Computed values

BeH$_4$Zn (C222$_1$, no. 20) | G₀W₀@r²SCAN (with r²SCAN's spin-orbit coupling added) | calculated least direct gap by G0W0 with spin-orbit coupling: 6.58 eV | calculated excess of the least direct gap over the band gap by G0W0 with spin-orbit coupling: 0.00 eV
CdLi$_4$N$_2$ (R3m, no. 160) | G₀W₀@r²SCAN (with r²SCAN's spin-orbit coupling added) | calculated least direct gap by G0W0 with spin-orbit coupling: 1.97 eV | calculated excess of the least direct gap over the band gap by G0W0 with spin-orbit coupling: 0.00 eV
KGeSiH (P-3m1) | G₀W₀@r²SCAN (with r²SCAN's spin-orbit coupling added) | calculated least direct gap by G0W0 with spin-orbit coupling: 2.42 eV | calculated excess of the least direct gap over the band gap by G0W0 with spin-orbit coupling: 0.00 eV
perovskite BaS$_3$Zr (Pnma, no. 62) | G₀W₀@r²SCAN (with r²SCAN's spin-orbit coupling added) | calculated least direct gap by G0W0 with spin-orbit coupling: 2.07 eV | calculated excess of the least direct gap over the band gap by G0W0 with spin-orbit coupling: 0.00 eV